Simulation summary

At the HSEsol level, Mn2Co3NiAu2N (Fmm2) (-2.25% biaxial strain in the (001) plane, other dimensions held) shows a largest local magnetic moment (spin contribution) of 3.550 μ_B.
According to OFR2, Au2Rh2Ca4CN (I4/mmm) (remark: doubtful: it includes the strain energy of another functional's geometry) has a ΔEf of -0.6 eV per atom.
According to PBEsol, WIn6O12 (R-3) ((10-10)-plane biaxial strain: +1.6%) (remark: doubtful) has a directional harmonic mean hole mass ⟨1/mh*⟩⁻¹ of 6.151 mₑ.
At the r2SCAN level, AlMn2 (I4/mmm) shows a DOS within ~0.2 eV of EF of 0.922 states/eV per atom and an average band velocity magnitude at EF of 2.259 10⁵ m/s.
At the rVV10 level, CuSnO2 (C2/m) shows an atomic volume of 18 Å3/atom.
According to HSE06, Zn10PdNi (Imm2) has an atomic volume of 14 Å3/atom.
According to v2-sregTM, Cu3ScO6 (Cmmm) has a theoretical energy gap of 0.0 eV.
At the r2SCAN level, CuGaTe2 (I4/mcm) shows an atomic volume of 25 Å3/atom.
According to r2SCAN, ZnNiAs (F-43m) has a ΔEf of -0.3 eV per atom.
At the PBEsol level, Ti2Fe2Rh2SiAl (P-4m2) shows a net magnetic moment μ of 0.1 μB/atom.
At the SevenNet-l3i5 (machine-learned potential) level, Al4PtGdGe2 (R-3m) (remark: without LO-TO splitting) shows a highest-frequency Γ mode without LO–TO splitting of 269 cm-1.
At the r2SCAN level, Ag3POSe3 (Cm) shows a theoretical direct band gap of 1.129 eV.